Co1 Fe1 Si1 [P3̄m1], double counting: fixed, bands: r2scan, kelvin: 600 by r²SCAN+DMFT at 600 K with a fixed double counting, paramagnetic, with an assumed rate for phonons => dc resistivity ρ at T = 600 K (DMFT) 178 μΩ cm, thermopower at 600 K from DMFT -29.6 uV/K